Computed values

| formula | space group | system | functional | volume [Å³/atom] |
|---|---|---|---|---|
| CsCd2As2 | I4/mmm | - | PBEsol | 27.7 |
| Ag3Cs5Cl4 | P-3m1 | NM calculation | vdW-DF3-opt2 | 37.7 |
| AlZnLi | Imma | - | r2SCAN | 16.5 |
| BiHgNa | F-43m | - | r2SCAN | 28.9 |